First-principles data

DD-r2SCAN gives N incorporated on the O sublattice in monoclinic HfO2 (P21/c) (O site with Hf coordination number 3 and average bond distance 2.08 Å, supercell moment 1 μB for charge +4, 0 μB for charge +3, metastable atomic arrangement for charge +3) (remark: it has rearranged away from the named sites; one charge is never the lowest (negative U); such values missed their lab check) a vertical transition energy for radiative electron capture, initial charge state +4 of 2.62 eV and a vertical photoionization energy for electron emission from charge state +3 of 6.32 eV. r2SCAN meta-GGA predicts that a defect pair of a monovacancy and substitutional Al in Si (total magnetic moment 1 μB for q = 0 and 2 μB for q = -1) (remark: the spin is unsure; such energies were too low in their lab check) has a vertical transition energy for radiative electron capture, initial charge state 0 of 0.45 eV, a vertical photoionization energy for electron emission from charge state -1 of 0.49 eV, a vertical PL energy, valence band hole captured by the defect at q = -1 of 0.28 eV and a vertical photoionization energy for hole emission from charge state 0 of 0.32 eV.